Computed values

MnZnFe4O8 in F-43m, F_i (q = 0), 28-atom cell, from the pure elements
functional: HSE06 hybrid DFT
remark: doubtful: it includes the strain energy of another functional's geometry
formation energy: 0.10 eV

FeRh2In in Fm-3m, Ag_Rh, 1 in 16
functional: r²SCAN+rVV10
density of states within about 0.4 eV of the Fermi level: 0.726 states/eV per atom
spin polarisation near the Fermi level: -52.22 %
net spin moment of the cell: 36.34 μB
largest spin moment on one atom: 3.510 μB